{"formula": "SrCaSe6", "sg": "P-4", "xc": "r2SCAN meta-GGA", "static dielectric constant": 21.7}
{"formula": "monoclinic RuAl", "sg": "P2/m", "xc": "DFT (PBEsol)", "remark": "doubtful: it relaxed to a cell whose proportions differ from the given one's by over 8%", "density of states within about 0.4 eV of the Fermi level [states/eV per atom]": 0.768}
{"formula": "Ag2In2Sb", "sg": "P-3m1", "xc": "r2SCAN meta-GGA", "density [g/cm³]": 7.734, "mean distance to the nearest neighbour [Å]": 2.874, "lattice constant a [Å]": 4.560, "lattice constant c [Å]": 6.761, "mean distance from the Ag site to its 7 nearest neighbours [Å]": 2.916}
{"formula": "orthorhombic K₃F₂Br", "sg": "Immm", "case": "+1.5% [100] uniaxial strain", "xc": "HSE06 hybrid DFT", "remark": "without LO-TO splitting", "highest zone-center phonon [cm-1]": 218}
{"formula": "monoclinic InSbS", "sg": "P2₁/m", "xc": "r2SCAN+rVV10", "theoretical smallest direct gap [eV]": 1.525}
{"formula": "rhombohedral LuGaB₂O₆", "sg": "R3̄", "xc": "DFT-LDA", "bulk modulus [GPa]": 201}
{"formula": "V5Mo2", "sg": "I4/mmm", "case": "on the lattice of Ta5Mo2", "xc": "HSE06 hybrid DFT", "density of states within about 0.2 eV of the Fermi level [states/eV per atom]": 1.351}
{"formula": "TiNb2Mo3", "sg": "Cmm2", "xc": "r2SCAN meta-GGA", "density of states within about 0.2 eV of the Fermi level [states/eV per atom]": 0.966}
{"formula": "Mg3ZnSe4", "sg": "I-42m", "xc": "WC", "remark": "doubtful: it includes the strain energy of another functional's geometry", "formation energy [eV/atom]": -1.08}
{"formula": "cubic TiAl₃", "xc": "DFT-LDA", "density of states within about 0.2 eV of the Fermi level [states/eV per atom]": 0.597, "mean Fermi velocity [10⁵ m/s]": 5.170}
{"formula": "orthorhombic MgBe₃C₈", "sg": "Immm", "xc": "DFT-LDA", "remark": "doubtful", "hole mass (harmonic mean over directions) [m_e]": 0.936}
{"formula": "monoclinic ordered Cd₀.₅Zn₀.₅SnO₂", "sg": "Pm", "xc": "DFT-LDA", "volume [Å³/atom]": 14.8}
{"formula": "L12 FeCu₃", "sg": "Pm3̄m", "xc": "r2SCAN meta-GGA", "remark": "not the ground state", "density [g/cm³]": 8.648, "mean distance to the nearest neighbour [Å]": 2.558, "lattice constant a [Å]": 3.617, "mean distance from the Fe site to its 12 nearest neighbours [Å]": 2.558}
{"formula": "AlNbO4", "sg": "Cmmm", "case": "on the lattice of TiNbO4", "xc": "DFT (PBEsol)", "theoretical band gap [eV]": 1.40}
{"formula": "tetragonal YMoGe", "sg": "P4/nmm", "xc": "HSE06 hybrid DFT", "lowest optical phonon at the zone centre (negative if imaginary) [cm⁻¹]": 107.9}
{"formula": "rhombohedral ordered PbSe₀.₈Te₀.₂", "sg": "R3̄m", "case": "under biaxial strain of -1% in the (0001) plane", "xc": "HSE06 hybrid DFT", "theoretical band gap [eV]": 0.68}
{"formula": "L12 VIr₃", "xc": "DFT (PBEsol)", "electron-phonon coupling constant λ": 0.276, "electrons' mean free path at 300 K [nm]": 10.60}
{"formula": "L12 TiCo3", "sg": "Pm-3m", "case": "-3.6% biaxial strain in the (111) plane", "xc": "r2SCAN+rVV10", "remark": "doubtful", "magnetic moment [μB/atom]": 0.68}
{"formula": "delafossite PtCoO₂", "case": "under biaxial strain of +3% in the (101̄0) plane", "xc": "DFT (PBEsol)", "lowest optical phonon at the zone centre (negative if imaginary) [cm⁻¹]": 153.4}
{"formula": "tetragonal MoRh₂Cu", "sg": "I4/mmm", "xc": "r2SCAN meta-GGA", "density of states within about 0.2 eV of the Fermi level [states/eV per atom]": 0.520, "mean Fermi velocity [10⁵ m/s]": 5.086, "shear modulus (Hill average) [GPa]": 105.9, "Young's modulus (Hill average) [GPa]": 280.1, "elastic constant C11 [GPa]": 339.3, "elastic constant C12 [GPa]": 217.5}
{"formula": "tetragonal Pb₃Si₁₁", "sg": "I4̄m2", "xc": "PET-OMat-S (machine-learned potential)", "formation energy [eV/atom]": 0.27}
{"formula": "triclinic RbAsCl₃F", "sg": "P1", "case": "under biaxial strain of -4.5% in the (001) plane", "xc": "DFT (PBEsol)", "static dielectric constant": 8.3}
{"formula": "Ca2Mg4PdPt3", "sg": "Amm2", "xc": "DFT (PBEsol)", "volume [Å³/atom]": 20.3}
{"formula": "TiMo2SnS8", "sg": "P2/m", "xc": "HSE06+D3(BJ)", "formation energy [eV/atom]": -0.81}